| Compound | Case | Functional | Remark | K→H conduction valley energy at fraction 0.25 relative to the conduction band edge (undoped host) [eV] | Doping-induced change in the energy of the conduction valley at 0.25 of the way along K→H relative to the CBM [eV] | Depth of the valence valley at K below the valence band edge in the undoped host [eV] |
|---|---|---|---|---|---|---|
| Ti-doped 2H-WSe₂ (P63/mmc, 12.5% of W sites substituted, 2.0×10²¹ cm⁻³) | ordered uncharged dopants in a bulk layered crystal, r2SCAN+rVV10-optimized lattice of the undoped material, spin-orbit effects ignored | r²SCAN on r²SCAN+rVV10 geometries | not checked against measurements; its carriers are neither clearly free nor bound | 0.255 | -0.020 | 0.225 |